Simulation summary

Ga2InAs3 (C2221), Pb at the In position, site fraction 1/4
functional: rMS-RPBEl
remark: doubtful: it includes the strain energy of another functional's geometry
ΔE_sub: 1.16 eV

ZrNb2WN4 (P3m1), Ta substituting for Nb (site 1 of 2), 1 in 8
functional: r²SCAN+SOC
remark: doubtful: it includes the strain energy of another functional's geometry
ΔE_sub: 0.09 eV

Au3Ag3Al2 (P-62m), Hg substituting for Au, 1 in 9
functional: DFT-PBEsol
ΔE_sub: 0.88 eV

PdCoLa2C (P4/mmm), Cd at the Pd position, site fraction 1/6
functional: PET-OMat-S (machine-learned potential)
ΔE_sub: 0.97 eV

α-Cr2Ti, Cu at the Cr position, site fraction 1/16
functional: BLYP
remark: doubtful: it includes the strain energy of another functional's geometry
ΔE_sub: 0.99 eV

Ba2GeP2 (P21/c), In substituting for Ge, 1 in 8
functional: hybrid DFT (HSE06)
ΔE_sub: 0.62 eV

HfGe2SiO8 (C2/m), Sb at the Ge position, site fraction 1/4
functional: LAK
remark: doubtful: it includes the strain energy of another functional's geometry
ΔE_sub: 2.87 eV

Au8Ag3Al2 (Cmmm), Sn substituting for Al, 1 in 4
functional: N12
remark: doubtful: it includes the strain energy of another functional's geometry
ΔE_sub: 1.05 eV

Ba2LiNaH6 (P4/mmm), Mg at the Na position, site fraction 1/4
functional: SevenNet-0 (machine-learned potential)
ΔE_sub: -1.04 eV

RuMg3O6 (R-3), Mn at the Ru position (site 2 of 2), site fraction 1/4
functional: DFT (r2SCAN)
ΔE_sub: -0.93 eV

Al2RhRu (Fm-3m), Ir at the Rh position, site fraction 1/8
functional: OFR2
remark: doubtful: it includes the strain energy of another functional's geometry
ΔE_sub: 0.15 eV

γ′-Co3Ta, vanadium at the Ta position, site fraction 1/8
functional: r²SCAN+rVV10
remark: doubtful: it includes the strain energy of another functional's geometry
ΔE_sub: 0.42 eV

InZn2PN4 (Pmn21), Zr at the In position, site fraction 1/4
functional: DFT (r2SCAN)
ΔE_sub: -1.83 eV

Al3Ni13 (Amm2), Si at the Al position (next to 2 Al and 10 Ni), site fraction 1/6
functional: DFT-PBEsol
ΔE_sub: -0.28 eV

Rh5NbZr6 (C2/m), Ti at the Zr position (next to 2 Nb and 6 Rh), site fraction 1/12
functional: SevenNet-l3i5 (machine-learned potential)
ΔE_sub: -0.05 eV

silver sulfide iodide (R3), Te at the I position, site fraction 1/9
functional: DFT-PBEsol
ΔE_sub: 1.04 eV

GeSi6C (Amm2), Bi at the Ge position, site fraction 1/4
functional: DFT-PBEsol
ΔE_sub: 1.61 eV

LiBa5Nb4O15 (R-3m), N substituting for O (site 1 of 3), 1 in 15
functional: DFT (r2SCAN)
ΔE_sub: 2.88 eV

MgK2C2O6 (R-3m), Al at the C position, site fraction 1/8
functional: PET-OMat-S (machine-learned potential)
ΔE_sub: -0.27 eV

hcp nickel, substitutional Zn, site fraction 1/36
functional: r²SCAN+rVV10
remark: doubtful: it includes the strain energy of another functional's geometry
ΔE_sub: -0.42 eV

ordered Mg0.5Zn0.5O (C222), In at the Zn position (site 2 of 2), site fraction 1/12
functional: MS0
remark: doubtful: it includes the strain energy of another functional's geometry
ΔE_sub: 1.27 eV

Al2CuCo (Fm-3m), Li at the Cu position, site fraction 1/8
functional: SevenNet-l3i5 (machine-learned potential)
ΔE_sub: 0.03 eV

TiAl3-type Pd3Ta, Sc at the Pd position (site 1 of 2), site fraction 1/27
functional: DFT-PBEsol
ΔE_sub: 0.70 eV

L12 Co3V, Hf at the vanadium position, site fraction 1/8
functional: hybrid DFT (HSE06)
remark: doubtful: it includes the strain energy of another functional's geometry
ΔE_sub: -0.28 eV